Calculations on an isolated Ru adatom at the A-type step (square microfacet) of Ru(0001), with every third edge site occupied by Ag with PBEsol (remark: the adatom is metastable, as it's lower once it enters or rearranges the surface; the added element's arrangement is assumed) yield a distance to the closest Ru atom at the foot of the step of 2.45 Å, a Bader charge at the foot of the step of -0.03 e and an absolute value of the Hirshfeld magnetic moment at the step's foot of 0.00 μ_B.